Simulation summary

| compound | symmetry | system | functional | remark | bulk modulus [GPa] |
|---|---|---|---|---|---|
| Mo<sub>6</sub>WTa<sub>5</sub> | Immm, #71 | - | SevenNet-l3i5 (machine-learned potential) | - | 236 |
| Pb<sub>4</sub>PdPtSr<sub>2</sub> | Amm2, #38 | - | PET-MAD-S 1.6 (machine-learned potential) | - | 44 |
| SnIrMnHf | F-43m, #216 | - | GGA-PBEsol | - | 213 |
| ZrTa2Fe3 | P4/mmm | - | EAM (force field) | - | 153 |
| Cu<sub>2</sub>Rh<sub>3</sub>Ba | P6/mmm, #191 | - | r²SCAN | - | 130 |
| NiGe<sub>2</sub>P<sub>3</sub> | Cm, #8 | - | PET-OMat-S (machine-learned potential) | - | 81 |
| Ti<sub>2</sub>PtPd | Pm, #6 | - | MACE-MPA-0 (machine-learned potential) | doubtful | 168 |
| SnMo<sub>3</sub>Nb<sub>3</sub>Ge | R3, #146 | - | r²SCAN | - | 209 |
| C14H8S2 | P21/c | on the lattice of C14H8Se2 | r²SCAN+D3(BJ) | - | 7 |
| BiCr<sub>2</sub>IrO<sub>8</sub> | Cmmm, #65 | - | MACE-MPA-0 (machine-learned potential) | - | 184 |
| tetragonal Rb2MoBr5I | I4mm | - | SevenNet-l3i5 (machine-learned potential) | - | 9 |
| AuLa<sub>3</sub>O<sub>6</sub> | P2/m, #10 | - | SevenNet-0+D3(BJ) (machine-learned potential) | - | 111 |